First-principles data

Compound  Symmetry  Functional  N(E) within ~0.2 eV of E_F [states/eV per atom]
NbMoSe₃Te  P3m1, No. 156  rev-vdW-DF2  0.506